Crystal & Symmetry & Case & Method & Remark & Result \\
\hline
CH$_{3}$C(C)O* + O* → CH$_{2}$C(C)O* + OH* step on the (10-15) surface of Ru & - & - & harmonic transition-state theory on r2SCAN+rVV10//rev-vdW-DF2 & the same calculation in rev-vdW-DF2 missed its lab check on barriers & base-10 logarithm of the per-site forward rate constant in s⁻¹ at 200 °C and unit coverages -1.0; base-10 logarithm of the per-site forward rate constant in s⁻¹ at 300 °C and unit coverages 1.4; base-10 logarithm of the per-site forward rate constant in s⁻¹ at 400 °C and unit coverages 3.1; log10 of the reverse rate constant in s⁻¹ at 300 °C, per site at unit coverages 1.7 \\
isolated neutral Ti–Te atom pair & - & lowest electronic state found, relative to the separate atoms & scalar-relativistic ωB97M-V & not checked against measurements & V(r = 0.25 Å) 11595.0 eV; V(r = 0.3 Å) 7468.3 eV; V(r = 0.35 Å) 5039.8 eV; V(r = 0.4 Å) 3538.6 eV; V(r = 0.45 Å) 2572.6 eV; V(r = 0.5 Å) 1912.6 eV \\
monoclinic polymorph of ZrO$_{2}$ (space group P21/c) & - & clamped to the polar phase's (001) plane at -3% biaxial strain, in its own lowest orientation & r2SCAN+rVV10 & - & mean Born dynamical charge of Zr 5.32 e; mean Born dynamical charge of O -2.66 e \\
zinc-blende Si$_{0.5}$Ge$_{0.5}$ & No. 216 & B interstitial defect ($\mathrm{B_{i}}$), an ordered alloy, charge +1, C3v symmetry, atom: the defect's B, with 1 Si and 4 Ge as neighbours & DFT (r2SCAN) & the structure may be metastable in r2SCAN; further local modes may be missing & Einstein frequency along the stiffest axis (all other atoms fixed) 655 cm-1; middle principal Einstein frequency of the atom with the rest of the lattice held fixed 359 cm-1; Einstein wavenumber along the softest principal axis (all other atoms fixed) 358 cm-1 \\
gas-phase ion-pair formation e⁻ + InMe(tBu) → InMe⁻ + tBu⁺ + e⁻ & - & - & PBE0-D3(BJ)//ωB97X-D3(BJ) & not checked against measurements & thermodynamic energy threshold E$_{thr}$ at 0 K 7.13 eV \\
subsurface oxygen occupying an interstitial position in Si-terminated Mo$_{3}$Si(110) & - & the most weakly bound atom of an adsorbed layer of 4.4 O atoms/nm² (3 per cell), with the others left on the surface, most stable site 2.15 to 4.3 Å deep & rev-vdW-DF2 & - & z(O) − z(top atoms of clean surface) -3.51 Å; O–Si nearest-neighbour distance 1.70 Å; O–Mo nearest-neighbour distance 2.01 Å; nearest-neighbor O–O distance between this atom and the rest of the layer 5.03 Å; atoms-in-molecules (AIM) charge of oxygen -1.42 e \\
F on O's site in amorphous In-Ga-Zn oxide (In:Ga:Zn = 1:2:1) & - & at an O site originally bonded to Ga at 1.84 Å, Ga at 1.87 Å, Zn at 2.33 Å & HSE06 (relaxed in HSE06) & a learned potential made the glass; not checked against measurements; one site in one model & ΔE for filling V_O with ½F$_{2}$ (q = 0 → +1, E$_{F}$ = E$_{CBM}$, negative if favorable) -4.48 eV; ΔE for filling V_O with ½F$_{2}$ (q = +2 → +1, E$_{F}$ = E$_{CBM}$, negative if favorable) -4.67 eV \\
cleavage of the AsFBr–Br bond in gas-phase AsFBr$_{2}$ & - & - & r2SCAN-D4//ωB97X-D3(BJ) & not checked against measurements & bond strength (BDE, 0 K) 2.77 eV \\
monoclinic hafnium oxide & No. 14 & Cu interstitial defect ($\mathrm{Cu_{i}}$), net spin 0 μB at charge +1 and 1 μB at charge 0 & hybrid DFT (HSE06) & one charge is never the lowest (negative U); from an extrapolated curve; such values missed their lab check & Franck–Condon relaxation energy in charge state 0 after a vertical transition from charge state +1 0.99 eV; Huang-Rhys parameter for charge state 0, from the relaxed geometry of charge state +1 28 \\
gaseous VCl & - & name: vanadium monochloride & ωB97M-V without VV10//ωB97X-D3(BJ) & not checked against measurements & isotropic static electronic polarizability 11.5 Å3 \\
layered hexagonal (held flat) GaN with Zn on 25% of the cation sites and Nb on 12.5% of the cation sites & - & stress-free, one quasi-random Ga30Zn12Nb6N48 cell & HSE06 on r2SCAN+rVV10 geometries & not checked against measurements & ΔE relative to wurtzite 280.1 meV per formula unit \\
gas-phase reaction Fe(guan)2 → Fe(guan) + guan & - & guan: N,N'-diisopropyl-2-dimethylamidoguanidinato & r2SCAN-D4//PBE0-D3(BJ) & not checked against measurements; a ground state's spin is unsure & bond dissociation enthalpy, ΔH_298 395.9 kJ mol⁻¹ \\